Pd3Ni (space group C2/m), Co substituting for Ni, 1 in 8 by PBEsol => density of states within about 0.4 eV of the Fermi level 1.516 states/eV per atom, spin polarisation near the Fermi level -42.34 %, net spin moment of the cell 15.05 μB, largest spin moment on one atom 2.149 μB